TiHf4AlC2 [P-6m2] by DFT-PBEsol → elastic constant C33 262.3 GPa, elastic constant C44 91.42 GPa, VRH Poisson's ratio 0.220, speed of sound (longitudinal, polycrystalline) 5.106 km/s, transverse elastic wave velocity in the polycrystal 3.060 km/s, Debye temperature from elastic constants 397.5 K
tetragonal ordered LaW₂PbSi₀.₅Ge₀.₅C [I4mm] by DFT-PBEsol → elastic constant C33 143.4 GPa, elastic constant C44 71.45 GPa, highest Γ-point phonon frequency of the simulation cell 710.4 cm-1, formation energy referenced to the I4mm phases of La₂W₄SiGe₃C₂ and La₂W₄Pb₃SiC₂ -34.75 meV/atom, VRH Poisson's ratio 0.252, speed of sound (longitudinal, polycrystalline) 4.577 km/s
Sc2TeS [P63/mmc] by hybrid DFT (HSE06) → elastic constant C33 164.1 GPa, elastic constant C44 74.05 GPa, VRH Poisson's ratio 0.261, speed of sound (longitudinal, polycrystalline) 5.595 km/s, transverse elastic wave velocity in the polycrystal 3.180 km/s, Debye temperature from elastic constants 383.1 K
trigonal Ta₃MoZn₂C₂ (tantalum molybdenum zinc carbide) [P3m1] by DFT-PBEsol → elastic constant C33 286.9 GPa, elastic constant C44 124.1 GPa, VRH Poisson's ratio 0.249, speed of sound (longitudinal, polycrystalline) 5.434 km/s, transverse elastic wave velocity in the polycrystal 3.143 km/s, Debye temperature from elastic constants 433.2 K
tetragonal YV₂Ge₂ (yttrium vanadium germanide) [I4/mmm] by hybrid DFT (HSE06) → elastic constant C33 274.6 GPa, elastic constant C44 95.55 GPa, VRH Poisson's ratio 0.272
rhombohedral Y-Ru-Ni compound Y₂RuNi₃ [R-3m] by DFT-PBEsol → elastic constant C33 235.7 GPa, elastic constant C44 51.20 GPa, VRH Poisson's ratio 0.341, speed of sound (longitudinal, polycrystalline) 5.115 km/s, transverse elastic wave velocity in the polycrystal 2.511 km/s, Debye temperature from elastic constants 337.9 K
tetragonal Ta-Pt compound Ta₂Pt₃ [I4/mmm] by DFT (r2SCAN) → elastic constant C33 401.3 GPa, elastic constant C44 122.7 GPa, VRH Poisson's ratio 0.324, speed of sound (longitudinal, polycrystalline) 4.459 km/s, transverse elastic wave velocity in the polycrystal 2.276 km/s, Debye temperature from elastic constants 301.4 K
SrRhSn [P4/nmm] by hybrid DFT (HSE06) → elastic constant C33 61.21 GPa, elastic constant C44 24.20 GPa, VRH Poisson's ratio 0.248, speed of sound (longitudinal, polycrystalline) 3.784 km/s, transverse elastic wave velocity in the polycrystal 2.191 km/s, Debye temperature from elastic constants 245.1 K
hexagonal CsAlSi (cesium aluminum silicide) [P-6m2] by AM05 → elastic constant C33 52.24 GPa, elastic constant C44 11.95 GPa, VRH Poisson's ratio 0.228, speed of sound (longitudinal, polycrystalline) 4.322 km/s, transverse elastic wave velocity in the polycrystal 2.566 km/s, Debye temperature from elastic constants 266.1 K
CsRbCa2Sb2 [P4mm] by DFT-PBEsol → elastic constant C33 29.02 GPa, elastic constant C44 5.81 GPa, VRH Poisson's ratio 0.287, speed of sound (longitudinal, polycrystalline) 2.917 km/s, transverse elastic wave velocity in the polycrystal 1.594 km/s, Debye temperature from elastic constants 153.6 K
rhombohedral TlNO₃ (thallous nitrate) [R3m] by DFT-PBEsol → elastic constant C33 13.29 GPa, elastic constant C44 4.02 GPa, VRH Poisson's ratio 0.367, speed of sound (longitudinal, polycrystalline) 2.140 km/s, transverse elastic wave velocity in the polycrystal 0.981 km/s, Debye temperature from elastic constants 128.4 K
La2Au [P-3m1] by hybrid DFT (HSE06) → elastic constant C33 66.42 GPa, elastic constant C44 17.43 GPa, VRH Poisson's ratio 0.330, speed of sound (longitudinal, polycrystalline) 2.156 km/s, transverse elastic wave velocity in the polycrystal 1.085 km/s, Debye temperature from elastic constants 112.2 K
tetragonal Ir-Cu compound Ir₅Cu [P4/mmm] by DFT-PBEsol → elastic constant C33 443.4 GPa, elastic constant C44 208.1 GPa, direction-averaged ωp 7.425 eV, intraband plasma frequency ωp (E ∥ ab) 7.924 eV, c-axis Drude plasma frequency 6.309 eV, ρ × λ (directional average) 5.455 10⁻¹⁶ Ω m²
tetragonal MgIn₂Se₄ (magnesium indium selenide) [P-42m] by DFT-PBEsol → elastic constant C33 39.21 GPa, elastic constant C44 21.73 GPa, VRH Poisson's ratio 0.287, speed of sound (longitudinal, polycrystalline) 3.340 km/s, transverse elastic wave velocity in the polycrystal 1.826 km/s, Debye temperature from elastic constants 200.1 K
tetragonal ordered NaMgSb₀.₅P₀.₅ [P4/nmm], 2 + 2 superlattice by DFT-PBEsol → elastic constant C33 61.43 GPa, elastic constant C44 14.98 GPa, VRH Poisson's ratio 0.261, speed of sound (longitudinal, polycrystalline) 4.557 km/s, transverse elastic wave velocity in the polycrystal 2.591 km/s, Debye temperature from elastic constants 297.2 K
Hg4S3Se [I4/mmm] by optB88-vdW → elastic constant C33 94.49 GPa, elastic constant C44 19.98 GPa, VRH Poisson's ratio 0.362, speed of sound (longitudinal, polycrystalline) 3.200 km/s, transverse elastic wave velocity in the polycrystal 1.489 km/s, Debye temperature from elastic constants 176.2 K